Calculated properties

Compound  Symmetry  System  Method  Remark  Result
FeIr3  Pm-3m  T/K = 300  r2SCAN meta-GGA  -  phonon frequency at which cumulative κ_lat reaches 50% of the total 78 cm^-1; phonon frequency at which cumulative κ_lat reaches 90% of the total 143 cm^-1
WRh3  P63/mmc  -  r2SCAN meta-GGA  -  intraband plasma frequency Ω_p 4.5 eV; rms Fermi velocity 0.38 ×10⁶ m/s; electronic density of states N(E_F) for both spin directions 0.78 per eV per atom; electron-phonon coupling strength 0.41; transport EPC parameter 0.40; phonon energy at 50% of the integrated transport EPC strength λ_tr 21 meV
Pb7Br2F12  P-6  -  r2SCAN meta-GGA  -  n (E ⊥ c) 1.946; index of refraction for c-polarized light 2.004
CsBi2Br7  P-1  conduction electrons  r2SCAN + SOC  -  Seebeck coefficient S at T = 600 K and doping concentration 1e+18 cm⁻³ -710 μV K⁻¹; Seebeck coefficient S at T = 600 K and doping concentration 1e+19 cm⁻³ -511 μV K⁻¹; Seebeck coefficient S at T = 600 K and doping concentration 1e+20 cm⁻³ -311 μV K⁻¹; Seebeck coefficient S at T = 600 K and doping concentration 1e+21 cm⁻³ -94 μV K⁻¹
sodium hexahydroxyplatinate (Na2Pt(OH)6)  P-3  conduction electrons  r2SCAN + SOC  -  maximum PF/τ at 300 K 17 ×10¹⁰ W/(m K² s); maximum PF/τ at 600 K 36 ×10¹⁰ W/(m K² s); maximum PF/τ at 900 K 49 ×10¹⁰ W/(m K² s)
tungsten trioxide (WO3)  P-421m  -  r2SCAN + SOC  -  a-axis Seebeck coefficient α_a (undoped, T = 900 K) -599 μV K⁻¹; thermoelectric power of the undoped crystal parallel to the c axis at 900 K 870 μV K⁻¹
Tb(HCO2)3  R3m  holes  r2SCAN + SOC  -  Seebeck coefficient S at T = 300 K and doping concentration 1e+18 cm⁻³ 790 μV K⁻¹; Seebeck coefficient S at T = 300 K and doping concentration 1e+19 cm⁻³ 591 μV K⁻¹; Seebeck coefficient S at T = 300 K and doping concentration 1e+20 cm⁻³ 393 μV K⁻¹; Seebeck coefficient S at T = 300 K and doping concentration 1e+21 cm⁻³ 193 μV K⁻¹
CuAl2Cr3S8  R3m  -  r2SCAN meta-GGA  -  Cu phonon band center 131 cm^-1; Al phonon band center 300 cm^-1; Cr phonon band center 238 cm^-1; S phonon band center 280 cm^-1
La2MoO6  I-42m  -  r2SCAN meta-GGA  signs depend on the cell's orientation  nonlinear optical coefficient d14 -0.61 pm/V
pyrite-type silicon diphosphide  -  -  r2SCAN meta-GGA  -  electron-phonon coupling strength 0.16; partial λ of the lowest three phonon branches relative to λ_tot 18 %; critical temperature for superconductivity 0.00 K; anisotropic superconducting transition temperature 0.00 K; electronic specific heat coefficient γ including electron-phonon enhancement 0.99 mJ/(K² mol of formula units); electronic density of states N(E_F) for both spin directions 0.12 per eV per atom
KLuO2  R-3m  T/K = 600  r2SCAN meta-GGA  -  frequency at 50% cumulative lattice thermal conductivity for 100 nm grains 103 cm^-1; frequency at 90% cumulative lattice thermal conductivity for 100 nm grains 173 cm^-1
Sr2VO4Cl  Pbcm  T/K = 300  r2SCAN meta-GGA  -  lattice thermal conductivity κ_L 2.1 W/(m K); lattice thermal conductivity κ_pure of isotopically pure material 2.1 W/(m K); κ_L at 100 nm grain size 1.8 W/(m K); lattice thermal diffusivity α_L 1.1 mm²/s; volumetric heat capacity at constant volume 1.88 MJ/(m³ K); mode-heat-capacity-weighted average anharmonic linewidth as a percentage of frequency 2.6
Ba3MnTi2O9  P63mc  T/K = 300  r2SCAN+U  -  intragrain lattice thermal conductivity along a for a grain size of 100 nm 3.3 W/(m K); b-axis lattice thermal conductivity of a single 100 nm grain 3.3 W/(m K); κ_L along c in a single 100 nm grain 3.1 W/(m K)
Be2TeSe  P-4m2  p-type conduction  HSE06 + SOC  -  Seebeck coefficient S at T = 300 K and doping concentration 1e+18 cm⁻³ 366 μV K⁻¹; Seebeck coefficient S at T = 300 K and doping concentration 1e+19 cm⁻³ 188 μV K⁻¹; Seebeck coefficient S at T = 300 K and doping concentration 1e+20 cm⁻³ 90 μV K⁻¹; Seebeck coefficient S at T = 300 K and doping concentration 1e+21 cm⁻³ 32 μV K⁻¹
Hf2TiS6  C2/m  -  HSE06 hybrid DFT  -  high-frequency dielectric constant ε_∞ 8.13; index of refraction 2.85; Δn 0.880; normal-incidence reflectance below the band gap 0.231; α_e 32.4 Å³ per formula unit
BaSrAuP  F-43m  p-type conduction  HSE06 + SOC  -  maximum PF/τ at 300 K with a Seebeck coefficient of at least 100 μV/K in magnitude 21 ×10¹⁰ W/(m K² s)
BaMg2O3  Immm  -  r2SCAN meta-GGA  -  root mean square displacement (RMSD) of Ba along the crystallographic a axis at 298 K 0.080 Å; rms vibrational amplitude of Ba in the b direction at 298 K 0.082 Å; Ba c-axis RMS displacement at 298 K 0.086 Å; root mean square displacement (RMSD) of Mg along the crystallographic a axis at 298 K 0.071 Å; rms vibrational amplitude of Mg in the b direction at 298 K 0.071 Å; Mg c-axis RMS displacement at 298 K 0.068 Å
BaY2NiO5  Immm  T/K = 300  r2SCAN+U  -  cubic anharmonic force as a percentage of the harmonic force at classical thermal displacements 14; percentage contribution of four-phonon processes to the scattering of heat-carrying phonons 12; coherence contribution to lattice thermal conductivity in percent 15
Sr2Ta2O7  Cmc21  electrons  HSE06 + SOC  -  Seebeck coefficient S at T = 900 K and doping concentration 1e+18 cm⁻³ -649 μV K⁻¹; Seebeck coefficient S at T = 900 K and doping concentration 1e+19 cm⁻³ -451 μV K⁻¹; Seebeck coefficient S at T = 900 K and doping concentration 1e+20 cm⁻³ -258 μV K⁻¹; Seebeck coefficient S at T = 900 K and doping concentration 1e+21 cm⁻³ -110 μV K⁻¹
zinc sulfide (ZnS)  P3m1  T/K = 600  r2SCAN meta-GGA  -  cubic anharmonic force as a percentage of the harmonic force at classical thermal displacements 29; percentage contribution of four-phonon processes to the scattering of heat-carrying phonons 29; coherence contribution to lattice thermal conductivity in percent 3
Ni6O7  P-1  T/K = 600  r2SCAN+U  -  lattice thermal conductivity κ_L in the a direction 5.0 W/(m K); b-direction phonon thermal conductivity k_ph 5.0 W/(m K); κ_L along c 4.0 W/(m K)
ScZn12  I4/mmm  -  r2SCAN meta-GGA  -  ω_p (E ∥ a) 5.0 eV; ω_p (E ∥ c) 7.0 eV
AgGaTeS  I212121  -  r2SCAN+rVV10  -  closest Ga–S contact distance 2.31 Å; closest Ag–S contact distance 2.58 Å; closest Ga–Te contact distance 2.59 Å
velikite (Cu2HgSnS4)  -  -  r2SCAN + SOC  The undoped crystal's own electrons and holes change the coefficient by 10 μV/K or more up to 10¹⁹ per cm³ at 300 K, up to 10²⁰ at 600 K and up to 10²⁰ at 900 K, and the second set's often at heavier doping and lower temperature too. Those values, of which some even have their sign reversed, hang on the gap, and on giving electrons and holes the same relaxation time. r2SCAN usually makes a gap too narrow. HSE06 gives these bands a gap of 0.70 eV  thermoelectric power of the undoped crystal at 300 K -67 μV K⁻¹; thermoelectric power of the undoped crystal at 600 K -51 μV K⁻¹; thermoelectric power of the undoped crystal at 900 K -46 μV K⁻¹